## Sr2FeO4 (I4/mmm)
r2SCAN, with independent particles results
film extinction coefficient at 365 nm: 1.25
365 nm refractive index (RI) of the film: 1.54

## ordered ZnTe0.5Se0.5 (P-4m2), temperature: 300, bands: hse06, carriers: electrons, doping: 19
strained cells' stresses (r2SCAN+rVV10) results
longitudinal elastic constant supplied to AMSET: 95 GPa

## CaNb2O4 (Pbcm)
r2SCANh, of the electrons alone, at long wavelengths results
optical anisotropy Δn: 1.146
n: 2.771

## (031) Sc5Ir2Ga5 surface (Immm)
r²SCAN results
surface energy: 1.49 J/m2

## CaAg2 (Imma)
r2SCAN with the coupling to phonons results
electronic heat capacity coefficient calculated with r2SCAN, after any correction for spin-orbit interaction: 2.89 mJ/(mol K²)

## BeHCl (Immm)
HSE06 with spin-orbit coupling results
offset of the lowest direct bandgap above the fundamental bandgap (HSE06 hybrid functional with spin–orbit interaction): 0.00 eV
spin–orbit lowering of the HSE06 gap E_g: 0.00 eV

## Ca3In4Sn (I4/mcm)
r2SCAN+rVV10 results
formation energy from the elements: -0.46 eV/atom

## Ta3Se2 (I4/mmm)
rev-vdW-DF2 results
mean atomic volume: 19.4 Å³ per atom

## ScRhP (Pnma)
r2SCAN+rVV10 results
bulk modulus K: 180 GPa

## Pb(OH)Br (C2/m)
r2SCAN+rVV10 results
mean atomic volume: 18.8 Å³ per atom

## Tb2SbN (P4/nmm)
r2SCAN+rVV10 results
mean atomic volume: 22.6 Å³ per atom

## magnesium metagermanate ilmenite, temperature: 300, grain: 20
r2SCAN+rVV10 results
κ_L along the highest-κ direction at room temperature (r2SCAN, BTE): 19.45 W/m·K
average lattice thermal conductivity κ_L at room temperature without isotope scattering (Boltzmann transport equation, r2SCAN): 18.70 W/m·K
Γ_4ph/Γ_total of heat-carrying phonons at room temperature (r2SCAN, BTE): 2.6 %
cutoff MFP giving half of the total lattice thermal conductivity at room temperature by the BTE with the r2SCAN meta-GGA: 72.4 nm
κ_L along a at room temperature (BTE, r2SCAN): 19.45 W/m·K
component of the lattice thermal conductivity tensor along b at room temperature (DFT-r2SCAN, BTE): 19.45 W/m·K